First-principles data

CdTe (F-43m), cleavage on the (111) plane, split across an interplanar gap of 2.84 Å, exposing cadmium on one face and tellurium on the opposite face by DFT-r2SCAN (remark: not checked against measurements) -> maximum traction under rigid separation 8.02 GPa, critical opening δc at peak cohesive stress 0.64 Å
the gas-phase dissociation borazine⁺ → H5B3N3⁺ (SMILES [B]1NBNBN1) + H by ωB97M-V//ωB97X-D3(BJ) (remark: not checked against measurements) -> dissociation energy at 0 K 1.27 eV
atomic H adsorbed on Cu(100), with half a layer of Cl in fourfold hollows (c(2×2)), 0.99/nm² coverage by r2SCAN+rVV10 (remark: not checked against measurements) -> electronic adsorption energy ΔE_ads, exothermic negative -2.33 eV, adsorption energy using one-half the total energy of free H2 as the zero 0.00 eV
low-density amorphous InGaZnO4 (5.53 g/cm³), O atom (bonded to 2 In and 2 Zn; 2.23 Å from the defect) at an O vacancy (charge +2; the missing O was bonded to 2 In and 2 Zn; nearest metals In at 2.0 Å, Zn at 2.5 Å, In at 2.6 Å, Zn at 3.1 Å and Zn at 3.3 Å) by DFT-r2SCAN (remark: such values missed their lab check; a learned potential made the glass; includes a lasting rearrangement of the glass) -> electric quadrupole coupling constant C_Q of the O-17 nucleus -2.44 MHz, electric field gradient asymmetry parameter 0.27
the aqueous cleavage of the Si-O bond of Si(OSiH3)(OH)2-OSiH3 (a cluster model of SiO2) by H2O2 (keeping its O-O bond), 3 further explicit waters, etchant at 1 mol/L, associative path by r2SCAN-D4/SMD//B3LYP-D4 (remark: this method missed its lab check) -> Δ‡G at 25 °C (greatest increase from the reactants or any preceding local minimum) 77.5 kJ mol⁻¹, per-bond log10 TST rate (rate in s⁻¹) for 1 M etchant at T = 25 °C -0.8
CH2NH(ads) on Mo(111) by RPBE//rev-vdW-DF2 (remark: the same calculation in rev-vdW-DF2 missed its lab check) -> adsorbate binding energy (negative = attractive) -1.61 eV, energy of formation from CH4(g), NH3(g) and H2(g) 0.85 eV
AlN (P63mc), recoiling N atom, WZ, 4 bonds to Al, 192-atom cell, 0 K, knock-on ≈3° off [11-20], 38° from head-on with a bonded atom, impact parameter b = 0.2 Å to N 3.1 Å ahead by r2SCAN molecular dynamics (remark: not checked against measurements; from the kinematics of one head-on collision with a free atom) -> lowest H ion impact energy that can deliver the threshold recoil for any residual damage 78.6 eV, lowest He ion impact energy that can deliver the threshold recoil for any residual damage 28.5 eV, lowest B ion impact energy that can deliver the threshold recoil for any residual damage 20.0 eV, lowest F ion impact energy that can deliver the threshold recoil for any residual damage 20.2 eV, lowest Ar ion impact energy that can deliver the threshold recoil for any residual damage 25.6 eV, lowest As ion impact energy that can deliver the threshold recoil for any residual damage 37.1 eV
unsupported 6-cation-layer slab model of the (100) surface of cubic fluorite CeO2 (Fm-3m), 1 H2O(ads) per side per cell, cell area 29 Å² by r2SCAN+rVV10 (remark: not checked against measurements; sensitive to the arrangement of H; the k-mesh can miss a band edge) -> electron affinity measured from the bulk EC to the mean of the two surface vacuum levels 4.51 eV
atomic H adsorbed on amorphous Si3N4 with 4.3 F and 4.3 NH per nm², 0.86/nm² coverage by rev-vdW-DF2//r2SCAN+rVV10 (remark: not checked against measurements; one small patch, and a learned potential made the glass; the surface is metastable, as it has a lower form) -> electronic adsorption energy ΔE_ads, exothermic negative -0.82 eV, adsorption energy using one-half the total energy of free H2 as the zero 1.61 eV
HCOOH* on CH3C-precovered Rh(111), 4.0 CH3C nm⁻², surface cell area 1.01 nm² by rev-vdW-DF2 (remark: this method missed its lab check on clean surfaces; an adsorbed state may be short-lived) -> E_ads − E_ads(clean surface), positive if weaker 0.00 eV
N on O's site in amorphous In-Ga-Zn oxide (In:Ga:Zn = 2:1:2), at an O site originally bonded to Ga at 1.78 Å, Ga at 1.91 Å, In at 2.15 Å, Fermi level at the conduction band minimum, against ½N2 and ½O2 by HISS (remark: a learned potential made the glass; not checked against measurements, and a related check on crystals missed; one site in one model) -> E^f (q = +1) 5.99 eV, E^f (q = -1) 4.43 eV
first transition state in the aqueous oxidation of the Si-Si bond of SiF-Si under the dimer of a nine-atom cage cut from Si(100) and capped with H (a cluster model of silicon) by peracetic acid, 3 further explicit waters, etchant at 1 mol/L, multistep oxidation; at this point: Si-O forms and H transfer by ωB97M-V/SMD//B3LYP-D4 -> Si–Si(leaving group) Wiberg bond index 0.94, partial charge on the central Si from IAO population analysis 0.67 e, IAO charge q(Si) of the leaving atom 0.20 e, Si-O WBO (bond being formed) 0.22
a parallel bilayer of WSe2 midway between AbA BcB and AbA CaC stacking, under a vertical pressure of 2 GPa, sites lettered from the bottom, anions in capitals by HSE06-D3(BJ) on r2SCAN+rVV10 geometries (remark: not checked against measurements; sensitive to the layer spacing, which this method didn't relax) -> ΔE (ΔH under pressure) vs. AbA BcB stacking 41.68 meV per unit cell
gaseous Si(NHtBu)⁻, triplet, anion of: (tert-butylamido)silicon by ωB97M-V//ωB97X-D3(BJ) (remark: the singlet is spin-contaminated, so the true gap may differ much; a ground state's spin is unsure; the ion is at best metastable) -> singlet energy relative to the triplet (without ZPE) 0.01 eV
In-Ga-Zn oxide (amorphous, 1:3:2 metal atomic ratio), Ga atom (bonded to 4 O at 1.82 to 1.85 Å), quenched, defect-free, sample ID 5 by r2SCAN with semicore states (remark: such values missed their lab check; a learned potential made the glass) -> C_Q(⁷¹Ga) -7.2 MHz
[Hf(SO3)(OH)2(H2O)3]⁰(aq), pentagonal bipyramidal, singlet, ligand bound by 2 O; ligand, in any protonation state: sulfite by B3LYP-D4/C-PCM with no outer waters -> distance between hafnium and the coordinating oxygen of the ligand 2.193 Å, minimum Hf–OH bond distance 1.999 Å, maximum Hf–OH bond distance 2.045 Å, r_min(Hf–O_water) 2.269 Å, length of the longest hafnium–water bond 2.326 Å